Simulation summary

We ran LDA on tetragonal MgLa2Y intermetallic (space group P4/mmm) and found that its electronic density of states near the Fermi level (within about 0.2 eV) is 1.138 states/eV per atom and its mean Fermi speed is 3.121 10⁵ m/s.

We ran BLYP on rhombohedral zirconium indium sulfide Zr2InS (space group R3m) and found that its electronic density of states near the Fermi level (within about 0.2 eV) is 0.618 states/eV per atom and its mean Fermi speed is 3.469 10⁵ m/s.